Calculated properties

## gamma-H4NBr [P4/nmm, No. 129], ultrathin sheet, 1 layer
HSE06+D3 results
m_e*: 0.55 mₑ

## BSi2As [I-42d, No. 122]
HSE06 results
m_e*: 0.28 mₑ

## YBiO4 [I4_1/amd, No. 141]
TASK results
m_e*: 0.38 mₑ

## SbSeCl [C2/m, No. 12], ultrathin sheet, 2 layers
rVV10 results
m_e*: 0.28 mₑ

## Cu2CdSiTe4 [Fmm2, No. 42]
PBEsol results
remark: doubtful
m_e*: 0.05 mₑ

## Ga2Te5 [Cmc21], sheet, 2 layers
LDA results
m_e*: 0.22 mₑ

## NaCuC2 [P4/mmm, No. 123]
HSE06 results
m_e*: 0.39 mₑ

## HfTiSnS6 [Cm]
rVV10 results
m_e*: 0.68 mₑ

## Hg2Al7InSb8Te2 [Pm, No. 6]
N12 results
m_e*: 0.06 mₑ

## Ba3WO6 [C2/m, No. 12]
HSE12 results
m_e*: 0.70 mₑ

## HfSeH2 [R-3m, No. 166], ultrathin sheet, 3 layers
HSE12s+SOC results
m_e*: 0.58 mₑ

## MgCd2Zn2Se5 [R3m]
HSE03 results
m_e*: 0.13 mₑ

## SrCaAg4Ge2S8 [P222, No. 16]
EV93 results
m_e*: 0.29 mₑ

## W2Mo3S2Se8 [Cm, No. 8]
r2SCAN+D3(BJ) results
remark: doubtful
m_e*: 0.65 mₑ

## InSb3Se2Te4 [Pm]
HLE17 results
m_e*: 0.36 mₑ

## Zn2Si2PSb2As [C2, No. 5]
PBEsol results
m_e*: 0.08 mₑ